* In1 Li5 O4 (#12): r2SCAN+D3(BJ) mean electronic relative permittivity 3.232, long-wavelength refractive index (mean over directions) 1.798